Computed values

- double perovskite Sr2NiTeO6 in C2/m: r2SCAN+U and HSE06 frequency of the strongest IR mode 648 cm⁻¹, band strength A of the most intense IR absorption 932 km/mol, total intensity of the IR-active modes 6523 km/mol, largest ω_LO among the polar modes 755 cm⁻¹
- In2VF4 in Pbam, orthorhombic: r2SCAN+U (remark: may be too low, without LO-TO splitting) phonon cutoff frequency 420 cm⁻¹
- ordered Ba0.8Sr0.2Te in R-3m, rhombohedral, at a temperature of 300 K: r2SCAN+rVV10 a-axis phonon thermal conductivity κ_ph 6.1 W/m-K, lattice thermal conductivity along [010] 6.1 W/m-K, κ_L along c 6.0 W/m-K
- ordered Mg0.5Zn0.5GeO3 in C2/c, monoclinic, at a temperature of 600 K: DFT-r2SCAN lattice thermal conductivity 3.0 W/m-K, κ_L (isotopically pure) 3.0 W/m-K, polycrystalline lattice thermal conductivity (100 nm grain size) 2.4 W/m-K, phononic thermal diffusivity 0.87 mm²/s, C_V 3.41 MJ/(m³ K), heat-capacity-weighted anharmonic linewidth-to-frequency ratio in percent 4.0
- caesium guanidinate (CH4CsN3) in Pnma, orthorhombic: r2SCAN+rVV10 Cs a-axis RMS displacement at 298 K 0.155 Å, rms displacement u_rms of Cs along [010] at T = 298 K 0.135 Å, rms vibrational amplitude of cesium in the c direction at 298 K 0.153 Å, C a-axis RMS displacement at 298 K 0.147 Å, rms displacement u_rms of C along [010] at T = 298 K 0.119 Å, rms vibrational amplitude of carbon in the c direction at 298 K 0.141 Å
- Cs2NaCoF6 in C2/m, monoclinic: r2SCAN+U hull distance 0.0 meV atom⁻¹, volumetric mass density 4.52 g cm⁻³
- lammerite (Cu3(AsO4)2) in P21/c: r2SCAN and HSE06 total (electronic + ionic) dielectric constant 9.9
- InGeF7 in P21, monoclinic: DFT-r2SCAN total (electronic + ionic) dielectric constant 7.7
- AgCu2PSe4 in I-42m, tetragonal: DFT-r2SCAN rms vibrational amplitude of silver in the c direction at 298 K 0.169 Å, square root of the mean-square displacement (MSD) of Ag along an axis normal to c at 298 K 0.184 Å, rms vibrational amplitude of copper in the c direction at 298 K 0.150 Å, square root of the mean-square displacement (MSD) of Cu along an axis normal to c at 298 K 0.149 Å, rms vibrational amplitude of phosphorus in the c direction at 298 K 0.096 Å, square root of the mean-square displacement (MSD) of P along an axis normal to c at 298 K 0.094 Å
- LiCuO in I4/mmm: DFT-r2SCAN average LO phonon energy 68 meV
- CuIn2AsTe2 in I-4m2, tetragonal, In(3d) photoemission peak, reference: indium, in space group 139: DFT-r2SCAN binding energy below the valence band edge 444.59 eV, core-level shift 0.69 eV, initial-state component of the XPS chemical shift 0.21 eV, BE shift due to core-hole screening 0.48 eV
- IrSbTe in P213, cubic, at a temperature of 600 K: DFT-r2SCAN ω at 50% κ_ph accumulation 65 cm⁻¹, ω at 90% κ_ph accumulation 129 cm⁻¹